Calculated properties

formula; symmetry; case; theory; remark; result
isolated neutral Na–Ba atom pair; -; sign convention: + for a positive Ba end, state: lowest found; scalar-relativistic r²SCAN; -; "dipole moment at R = 0.5 Å -1.64 D; dipole moment at R = 0.6 Å 3.80 D; dipole moment at R = 0.7 Å 5.55 D; dipole moment at R = 0.8 Å 5.60 D; dipole moment at R = 0.9 Å 4.44 D; dipole moment at R = 1 Å 4.30 D"
CH3NC(CH3)(O)NCH3 on Ru(10-15); -; -; optB88-vdW//rev-vdW-DF2; the same calculation in rev-vdW-DF2 missed its lab check; formation energy (gas-phase reference states: CH4, NH3, H2O, H2) 2.43 eV
α-cristobalite SiO2(101) with 4.9 Si-H per nm²; -; etch step (*O)3SiH + HF(g) + HF(g) → (*O)2SiHF + *OH + HF(g) (HF breaking the Si-O back bond, with a second HF as the proton's relay), supercell cross-section 1.63 nm²; HSE06-D3(BJ)//r²SCAN+rVV10 with a ωB97M-V cluster correction; r2SCAN+rVV10 missed its lab check on barriers; "activation barrier relative to the adsorbed reactants 0.95 eV; TS energy relative to isolated reactants 0.32 eV; reverse activation energy relative to the adsorbed products 0.56 eV; overall energy barrier (largest increase from any state to a subsequent one, including desorption) 0.95 eV"
a Si dangling bond (backed by three C) with added H near the interface of SiO2 on 4H-SiC(11-20); -; 0.8 Å into the 4H-SiC from interface 2; HISS; "one site in one model; a lower structure may be missing; the same calculation in HSE06 missed its lab check"; energy change on passivation with the atomic chemical potential set by H2 molecules and the Fermi level at the center of the 4H-SiC bandgap (negative if energy is released) -1.35 eV
the gas-phase dissociative electron attachment e⁻ + RhI3 → RhI2 + I⁻; -; -; B2GP-PLYP-D3(BJ)//ωB97X-D3(BJ); "not checked against measurements; the double hybrid and the other functionals disagree; a ground state's spin is unsure"; thermochemical onset at 0 K -0.64 eV
metal-insulator-metal stack (amorphous HfO2, TiN(001) electrodes, O excess of 5.2 atoms/nm²); -; "O atom (bonded to 1 Al at 1.77 Å and 2 Hf at 2.12 to 2.16 Å; bonded to the added Al; 2.1 Å into the amorphous HfO2 from the electrode's outer plane) at Al on Ti's site (0.9 Å outside the electrode's outer plane) in a stack"; LAK ΔSCF on r²SCAN geometries; "atoms' shifts narrowly missed their lab check; one small model of the interface; the stack has a lower, rebuilt form; includes a wider rearrangement of the stack; atoms move off their sites"; EB(O 1s, with defect) − EB(O 1s, same atom without defect) 0.67 eV
rhombohedral GeTe; -; boron incorporated on the germanium sublattice; DD-RSH-CAM; "spin-orbit coupling matters here, and is left out; a charge may not be stable; this method missed its lab check"; "charge-state transition level (+1/0) referenced to the VBM 0.32 eV; donor ionization energy (+1/0) 0.23 eV; acceptor ionization energy (0/-1) 0.47 eV; charge-state transition level (0/-1) under the CBM 0.08 eV"
clean Co(0001); -; "reaction Hf(NMe2)4 → Hf(NMe2)3* + NMe2* (Hf(NMe2)4 = tetrakis(dimethylamido)hafnium) at a full inhibitor layer of butanethiol (bound by BuSH → C4H9S* + ½ H2; 6.1 per nm²), lateral cell area 1.47 nm², under 10 Pa of gas"; transition-state theory on r²SCAN+rVV10; "not checked against measurements; a structure isn't fully relaxed; a surface atom is drawn up, over an unknown barrier; an inhibitor lifts off the surface, over an unknown barrier; from a constrained structure, not a true saddle; includes a rearrangement of the surface; the final products' energy is unknown; the inhibitors move aside, over an unknown barrier; with estimated vibrations"; "log10 of the net rate per site in s⁻¹ at 150 °C, ignoring competing reactions -53.3; log10 of the net rate per site in s⁻¹ at 250 °C, ignoring competing reactions -44.2; log10 of the net rate per site in s⁻¹ at 350 °C, ignoring competing reactions -37.9"
amorphous WO3, OH coverage 4.1 nm⁻² (native WOx model); -; "reaction O-H* + Hf(NMe2)4 → O-Hf(NMe2)3* + HNMe2 (Hf(NMe2)4 = tetrakis(dimethylamido)hafnium) at a full inhibitor layer of trimethoxy(propyl)silane (bound by Si(nPr)(OMe)3 + H* → SiC5H13O2* + CH4O; 2.0 per nm²), less one molecule per cell,, lateral cell area 1.46 nm², under 10 Pa of gas"; transition-state theory on optB88-vdW//r²SCAN+rVV10; "not checked against measurements; from a constrained structure, not a true saddle; one patch of a glass that a learned potential made; with estimated vibrations"; "Arrhenius activation energy for reaction from the adsorbed state (250 °C) 0.54 eV; log10 of the rate constant from the adsorbed state in s⁻¹ at 250 °C 4.7; log10 of the rate constant of the reverse reaction in s⁻¹ at 250 °C 2.4; base-10 logarithm of the reactive sticking coefficient, 250 °C -1.9"
the gas-phase dissociative electron attachment e⁻ + TaCl4(OEt) → TaCl4⁻ + OEt; -; -; ωB97M-V//ωB97X-D3(BJ); "not checked against measurements; a ground state's spin is unsure; a structure keeps a stray imaginary mode"; thermochemical onset at 0 K 2.05 eV
AlPt; P213, #198; aluminum self-interstitial; RPBE; "the same calculation in r2SCAN missed its lab check on diffusion in compounds; its lowest form is Al on Pt's site plus Pt interstitial"; "E_mig 0.53 eV; activation enthalpy of diffusion, ΔHf + ΔHm, at stoichiometry and 300 °C 4.72 eV; migration barrier Em (reference: lowest metastable intermediate on the minimum-energy path) 0.02 eV"
C2H4 adsorbed on hydroxylated monoclinic HfO2(-111), with 2.3 terminal OH and 2.3 bridging OH per nm²; -; coverage 0.76 per nm², intact; r²SCAN+rVV10; -; "substrate deformation energy E_def,sub 0.07 eV; E_def(adsorbate) 0.01 eV; ΔE_int of the deformed adsorbate and slab -0.65 eV; nonlocal correlation contribution to the adsorption energy (dispersion) -0.23 eV; change in vibrational zero-point energy (ZPE) due to adsorption 0.06 eV; ω_max of the adsorbate (harmonic) 3243 cm-1"